Computed values

shorted FeCAP made of (001)-oriented Pca21 Hf₀.₅Zr₀.₅O₂ and Zr(0001) electrodes, 8 cation planes thick, ordered alloy, hcp Zr strained to fit the film, abrupt single-domain model, polarization counted from cubic fluorite, at the interface that the polarization points away from by r²SCAN+rVV10 (remark: not checked against measurements; the electrode is strained by up to 6.6%; an electrode reconstructed) -> areal number density of film O to electrode Zr contacts 25.2 per nm², length of the shortest contact between oxygen in the film and zirconium in the electrode 2.14 Å, mean contact distance between the film's oxygen and the electrode's zirconium atoms 2.30 Å, areal number density of film Hf to electrode Zr contacts 13.9 per nm², length of the shortest contact between hafnium in the film and zirconium in the electrode 3.06 Å, mean contact distance between the film's hafnium and the electrode's zirconium atoms 3.44 Å
a shorted capacitor of polar (Pca21) Hf0.5Zr0.5O2 (001) between Zr-ended ZrB2(0001) electrodes, 8 cation planes thick, ordered alloy, AlB2-type ZrB2 strained to fit the film, abrupt single-domain model, polarization counted from cubic fluorite, at the interface that the polarization points toward by r²SCAN+rVV10 (remark: not checked against measurements; the film became distorted at an interface; the film reconstructed here) -> areal number density of film O to electrode Zr contacts 22.7 per nm², length of the shortest contact between oxygen in the film and zirconium in the electrode 2.16 Å, mean contact distance between the film's oxygen and the electrode's zirconium atoms 2.35 Å, areal number density of film Hf to electrode Zr contacts 13.9 per nm², length of the shortest contact between hafnium in the film and zirconium in the electrode 3.05 Å, mean contact distance between the film's hafnium and the electrode's zirconium atoms 3.50 Å